| formula | space group | case | method | remark | result |
|---|---|---|---|---|---|
| BaCuAs | P63/mmc | - | HSE06 + SOC | - | Seebeck coefficient along a at zero doping and T = 300 K 85 uV/K; Seebeck coefficient along a at zero doping and T = 600 K 54 uV/K; Seebeck coefficient along a at zero doping and T = 900 K 55 uV/K; intrinsic Seebeck coefficient along the c axis at 300 K -158 uV/K; intrinsic Seebeck coefficient along the c axis at 600 K -127 uV/K; intrinsic Seebeck coefficient along the c axis at 900 K -117 uV/K |
| BaCuFeF7 | Cc | - | r2SCAN+U | - | enthalpy of formation -2.90 eV/atom |
| SnSb2Se5 | P1 | - | r2SCAN and r2SCAN+rVV10 | - | index of refraction (polarization at polar angle 61° from z, azimuth 116° from x) 2.347; index of refraction (polarization at polar angle 86° from z, azimuth −152° from x) 2.626; index of refraction (polarization at polar angle 29° from z, azimuth −55° from x) 2.899 |
| ScSbSe3 | R3m | hole transport | r2SCAN + SOC | The undoped crystal's own electrons and holes change the coefficient by 10 μV/K or more up to 10¹⁸ per cm³ at 900 K, and the second set's often at heavier doping and lower temperature too. Those values hang on the gap, and on giving electrons and holes the same relaxation time. r2SCAN usually makes a gap too narrow. HSE06 gives these bands a gap of 0.98 eV | thermopower at 300 K for a doping level of 1e+18 cm⁻³ 444 uV/K; thermopower at 300 K for a doping level of 1e+19 cm⁻³ 251 uV/K; thermopower at 300 K for a doping level of 1e+20 cm⁻³ 100 uV/K; thermopower at 300 K for a doping level of 1e+21 cm⁻³ 22 uV/K |
| Ba2HfMoO6 | I4/mmm | - | r2SCAN+U | - | Ba c-axis RMS displacement at 298 K 0.076 angstrom; u_rms of Ba perpendicular to c at 298 K 0.078 angstrom; Hf c-axis RMS displacement at 298 K 0.053 angstrom; u_rms of Hf perpendicular to c at 298 K 0.053 angstrom; Mo c-axis RMS displacement at 298 K 0.049 angstrom; u_rms of Mo perpendicular to c at 298 K 0.051 angstrom |
| Li4SrN2 | I41/amd | at T = 600 K | r2SCAN meta-GGA | - | median MFP of heat-carrying phonons 6.2 nm; median speed of heat-carrying phonons 3.3 km s⁻¹; median τph (heat carriers) 1.3 ps |
| NH4CsF2 | Pnma | - | r2SCAN meta-GGA | - | ε∞ 2.13; lattice contribution to the permittivity ε_latt 5.49; refractive index 1.46; birefringence 0.020; optical reflectivity at photon energies below Eg 0.035; clamped-ion polarisability 6.63 Å³ per formula unit |
| K2MnS2 | Ibam | at T = 300 K | r2SCAN+rVV10 | - | median MFP of heat-carrying phonons 14 nm; median speed of heat-carrying phonons 2.1 km s⁻¹; median τph (heat carriers) 5.4 ps |